Calculated properties

methylated amorphous SiO2 (a model of SiOCH), with 2.8 Si-CH3 and 1.4 OH per nm², reaction O-H* + Al(iBu)3 → O-Al(iBu)2* + isobutane (Al(iBu)3 = triisobutylaluminium), 1.45 nm² cell, gas at 10 Pa by transition-state theory on optB88-vdW//r²SCAN+rVV10 (remark: not checked against measurements; one patch of a glass that a learned potential made; the slab may have a lower form) -> Arrhenius activation energy of the gaseous product's desorption step, 250 °C 0.41 eV, log10 k in s⁻¹ for the product desorption step at 250 °C 11.5